Computed values

Q: What does r²SCAN give for Ba3O(O2)2 [I4mm]?
A: The bulk modulus is 66 GPa.

Task: estimate the r²SCAN result for Ta3C2 [R-3m].
Answer: bulk modulus 292 GPa

Q: What does r²SCAN+rVV10 give for CaY2Th2Se8 [R-3m]?
A: The bulk modulus is 30 GPa.

Q: What does r²SCAN give for Mn5Co6Si [Immm]?
A: The bulk modulus is 215 GPa.

Task: estimate the r²SCAN result for Sc2Fe2I [P63/mmc].
Answer: bulk modulus 67 GPa

Q: What does r²SCAN give for L12 yttrium trialuminide [Pm-3m]?
A: The bulk modulus is 82 GPa.

Task: estimate the r²SCAN result for Cd2Zn2PSeSBr [P2221].
Answer: bulk modulus 53 GPa

Q: What does r²SCAN+rVV10 give for CsCuAl3Si [P4/nmm]?
A: The bulk modulus is 36 GPa.